{"formula": "Cd2OS", "sg": "Cmc21", "case": "(110) surface, 3.5 Å film", "xc": "PET-MAD-S 1.6 (machine-learned potential)", "surface energy [J/m²]": 0.42}